Calculated properties

- substrate-free HfO2 film 5 cation layers thick, cut parallel to the (111) plane of the monoclinic P21/c crystal, with 3 adsorbed HCl per face in a 49 Å² surface unit cell: one-shot HSE06 on r²SCAN+rVV10 orbitals and geometries (remark: not checked against measurements; sensitive to the arrangement of H) ΔIP vs. bare film (bulk VBM reference, mean of both surfaces) 0.89 eV
- bare C54-TiSi2(001), C atom (in C2H6NSn; bonded to 3 H and N, and to Ti of the surface) of reacted Sn(NMe2)4 (split into C2H6NSn (on Si and Ti), 2 × C2H6N (on Ti) and C2H6N (on Si)), coverage 0.64 per nm²: r²SCAN ΔSCF on r²SCAN+rVV10 geometries (remark: not checked against measurements; the thin slab distorts; the surface is metastable, as it has a lower form; other products may be lower) C 1s BE shift vs. C bonded to 3 H and N in Sn(NMe2)4(g) (WF of adsorbate-free surface added) -1.41 eV, C 1s initial-state CLS (vs. C bonded to 3 H and N in gas-phase TDMASn, adsorbate-free surface work function added) 1.19 eV, final-state (screening) part of the C 1s shift (relative to C bonded to 3 H and N in gaseous Sn(NMe2)4, after adding the adsorbate-free surface's work function) -2.60 eV
- monoclinic zirconium oxide, Ag-on-Zr substitution, chemical potentials referenced to the elemental phases: HSE06 (remark: a hybrid suits this metal reservoir poorly; not checked against measurements) formation energy (charge -3, Fermi level at VBM) 19.70 eV
- clean tungsten (110) surface, tetrakis(dimethylamido)zirconium adsorbed on a full inhibitor layer of aniline (bound by aniline → C6H6N* + ½ H2; 2.0 per nm²), less one molecule per cell,, supercell area of 1.48 nm²: r²SCAN+rVV10 (remark: not checked against measurements) molecular adsorption energy (negative if bound) -2.67 eV